Crystal, Symmetry, System, Theory, Result
TaC, -, "(110) thin film, around 8 angstroms thick, outermost tantalum swapped out for titanium", DFT (PBEsol), vacuum work function 3.71 eV
In2AlAs3, #36, -, PET-MAD-S 1.6 (machine-learned potential), atomic volume 26.5 Å³ per atom